DFT results

crystal & symmetry & system & method & remark & result \\
\hline
Y2Cu2Te & P-6m2 & - & mBEEF & - & computed energy gap 0.00 eV \\
LaVO4 & P21/c & - & GAM & - & formation energy -2.67 eV/atom \\
Pt5Ni2Si & Pbam & neutral Pt vacancy (V(Pt)) (next to 4 Ni, 6 Pt and 2 Si), periodic cell with 32 atoms & DFT-r2SCAN & - & electronic DOS in a window of about ±0.4 eV centered on the Fermi energy 0.698 states/eV per atom; spin polarization near EF -44.83 %; total spin moment ms of the cell 10.67 μB; largest atomic spin magnetic moment 1.105 μB \\
HfSn2Pt2S10 & P3m1 & Sn-site Sb (Sb(Sn)) (site 1 of 2), 1 of 6 replaced & GAM & doubtful: it includes the strain energy of another functional's geometry & substitutional energy 1.01 eV \\
rock-salt NpTe(1 1 0) & - & 12.9-Å-thick slab & DFT-PBEsol & doubtful & electronic DOS in a window of about ±0.2 eV centered on the Fermi energy 4.421 states/eV per atom; spin polarization near EF 91.85 % \\
ordered In0.8Al0.2P0.4As0.6(0 1 0) & Cm & 6.3-Å-thick slab & HISS & - & EA 4.46 eV \\
LiCuAg3Zn4 & Imm2 & - & r²SCAN+SOC & - & electronic DOS in a window of about ±0.4 eV centered on the Fermi energy 0.256 states/eV per atom; mixing enthalpy with respect to I4/mmm LiAg4Zn4 and I4/mmm LiCu4Zn4 19.38 meV per atom \\
YZr2Cu9 & R-3m & - & HSE12s & - & electronic DOS in a window of about ±0.4 eV centered on the Fermi energy 0.538 states/eV per atom \\
YAu2Al2 & I4/mmm & neutral Al vacancy (V(Al)), periodic cell with 25 atoms & DFT-PBEsol & - & electronic DOS in a window of about ±0.4 eV centered on the Fermi energy 0.503 states/eV per atom \\
Ca2GaBi4 & I4/mmm & neutral Bi vacancy (V(Bi)), periodic cell with 28 atoms & DFT-PBEsol & - & electronic DOS in a window of about ±0.4 eV centered on the Fermi energy 0.406 states/eV per atom \\
MgZnSnO4 & Cm & neutral Sn vacancy (V(Sn)) (6-fold site), periodic cell with 28 atoms & optPBE-vdW & - & total spin moment ms of the cell 3.999 μB; largest atomic spin magnetic moment 0.552 μB \\
MoCo2(0 0 1) & Cmcm & 8.2-Å-thick slab & DFT-PBEsol & - & surface energy σ 2.96 J/m² \\
Fe2Ir & C2/m & (100) surface, 4.2 Å film & HISS & - & electronic DOS in a window of about ±0.2 eV centered on the Fermi energy 0.237 states/eV per atom; spin polarization near EF -11.99 %; largest atomic spin magnetic moment 3.402 μB \\
enargite-type Cu3SbS4 & - & Cu-site Si (Si(Cu)) (site 1 of 2), 1 of 12 replaced & DFT-PBEsol & - & electronic DOS in a window of about ±0.4 eV centered on the Fermi energy 0.447 states/eV per atom \\
Mg3BN3 & P63/m & neutral Mg vacancy (V(Mg)), periodic cell with 28 atoms & DFT-HSE06 & - & computed largest eigenvalue gap in the neighborhood of the Fermi level 3.192 eV; computed E_LUMO − E_HOMO 3.192 eV \\
SrPdP(11-20) & P63/mmc & 10.2-Å-thick slab & BLYP & - & electronic DOS in a window of about ±0.2 eV centered on the Fermi energy 0.722 states/eV per atom \\